{"formula": "HfZrO4", "sg": "Pc", "case": "-1.5% biaxial strain in the (001) plane", "xc": "BLYP", "CBM effective mass [m0]": 2.09}